First-principles data

- GaAlAs₂ (P-4m2) doped with selenium to 3.4×10²⁰ cm⁻³ (1.56% of the arsenic sites), non-SOC calculation, ordered alloy host at its undoped r2SCAN lattice constants, periodic neutral impurity array: LAK on r²SCAN geometries (remark: not checked against measurements) energy separation of the Γ valley from the lowest conduction band minimum in the undoped crystal 0.144 eV, doping-induced shift of the Γ valley relative to the conduction band edge -0.014 eV, energy of the conduction-band valley at fractional position 0.94 along the Γ→M line relative to the conduction-band minimum, undoped host 0.248 eV, Δ energy of the conduction valley 0.94 of the way from Γ to M above the CBM, doped vs. undoped 0.019 eV
- Ge (Fd-3m) with Se on 1.56% of the Ge sites (6.8×10²⁰ cm⁻³), periodic array of neutral dopants, at the undoped r2SCAN lattice, no spin-orbit coupling, conduction band edge taken at L: HSE06 on r²SCAN geometries (remark: not checked against measurements; its carriers are neither clearly free nor bound) energy separation of the Γ valley from the lowest conduction band minimum in the undoped crystal -0.042 eV, undoped-host conduction valley offset from the CBM at 0.81 along Γ→X 0.322 eV
- GaAlAs2 (P-4m2) with Si on 3.12% of the Al sites (3.4×10²⁰ cm⁻³), ordered alloy, periodic array of neutral dopants, at the undoped r2SCAN lattice, no spin-orbit coupling: DFT (r2SCAN) (remark: not checked against measurements) energy separation of the Γ valley from the lowest conduction band minimum in the undoped crystal 0.074 eV, doping-induced shift of the Γ valley relative to the conduction band edge -0.032 eV, energy of the conduction-band valley at fractional position 0.94 along the Γ→M line relative to the conduction-band minimum, undoped host 0.304 eV, Δ energy of the conduction valley 0.94 of the way from Γ to M above the CBM, doped vs. undoped 0.004 eV
- Ge (Fd-3m) substitutionally doped with 1.4×10²¹ cm⁻³ Be (3.12 at.%), periodic dopants in the neutral charge state, undoped r2SCAN lattice vectors, spin-orbit effects omitted, bottom of the conduction band taken at L: DFT (r2SCAN) (remark: not checked against measurements) energy separation of the Γ valley from the lowest conduction band minimum in the undoped crystal -0.062 eV, doping-induced shift of the Γ valley relative to the conduction band edge 0.097 eV, undoped-host conduction valley offset from the CBM at 0.81 along Γ→X 0.346 eV, Δ(E_valley − Ec), doped minus undoped, for the CB valley at 0.81 of Γ→X -0.049 eV